First-principles data

At the DFT (r2SCAN) level, a neutral vacant antimony site (Va(Sb)) in AsK₂Pb₂Sb (P3m1) (24-atom cell) shows a mean outward relaxation of the nearest neighbours around the defect of -0.489 Å and a largest host-atom relaxation distance of 0.489 Å.

At the optB88-vdW level, a neutral tin-on-rhodium antisite defect (Sn(Rh)) (site 3 of 3) in CuLa₂Rh₄Sn₃ (P4̄m2) (30-atom cell) shows an average DOS within approximately ±0.4 eV of the Fermi level of 0.560 states/eV per atom.

At the PET-OMAD-S (machine-learned potential) level, a neutral lanthanum-on-copper antisite defect (La(Cu)) (4-fold site) in CaCu₄La₂Si₄ (Immm) (33-atom cell, from the pure elements) shows an E_form of 1.54 eV.

At the hybrid DFT (HSE06) level, an Al₃Ni₂Pd(110) slab (P4/mmm) (8.2 Å film) (remark: doubtful) shows a vacuum work function of 4.80 eV.

At the SG4 level, Te substituting for Se in FeRhSe2 (P-4m2) (25% Te) shows an average DOS within approximately ±0.4 eV of the Fermi level of 0.692 states/eV per atom.

According to GAM, a neutral native molybdenum interstitial (Moᵢ) in Mo₃S₇TaTe (P3m1) (36-atom cell, from the pure elements) (remark: doubtful: it includes the strain energy of another functional's geometry) has an E_form of 3.46 eV.

At the SevenNet-0 (machine-learned potential) level, a CTi₂(101̄0) slab (P3̄m1) (10.5 Å film) shows a surface energy σ of 2.56 J m-2.

At the DFT (r2SCAN) level, the (010) surface of LaZnAl (Pnma) (9.3 Å film) shows a nearest-neighbor distance averaged over all atoms of 2.808 Å, a film thickness (nucleus to nucleus) of 7.048 Å and a minimum distance between any two atoms of 2.646 Å.

At the DFT (PBEsol) level, beryllium substituting for gallium (Be(Ga)) in As₃Ga₂In₂P (P4̄m2) (1 in 8) shows a calculated largest energy gap near the Fermi level of 0.270 eV and a calculated occupied-unoccupied gap of 0.000 eV.

At the HSE12s level, a (100) film of CaMn2NP (about 7 Å thick (on the ordered crystal's own axes), with Zn for the outermost Mn) shows a magnetic moment of 0.77 Bohr magnetons per atom.

According to PBEsol+DMFT, a neutral vacant antimony site (Va(Sb)) in LiMnSb (P4/nmm) (24-atom cell) has a largest persistent d-electron local moment in the paramagnet of 4.755 μ_B and an instantaneous d-shell moment (maximum over sites) of 4.782 μ_B.

According to DFT (r2SCAN), an Ag₄Ga₅Zn₂(001) slab (C2/m) (18.9 Å film) has an average DOS within approximately ±0.2 eV of the Fermi level of 0.324 states/eV per atom.